First-principles data

Task: estimate the LDA result for monoclinic AgC₂O₂ (P2₁/c).
Answer: calculated widest gap near the Fermi level 1.617 eV and calculated gap between filled and empty levels 1.617 eV

Q: What does MACE-MPA-0 (machine-learned potential) give for Ti2Ni2GeSi (Pmc21)?
A: The lowest optical phonon at the zone centre (negative if imaginary) is 99.09 cm⁻¹.